DFT results

## Ag2SiS3 in No. 14, +3% uniaxial strain along [010], other dimensions held
HSE results
calculated direct band gap: 2.686 eV

## Co2IrPd in No. 11
GGA-PBEsol results
avg. NN distance at the Ir site (12 neighbors): 2.660 Å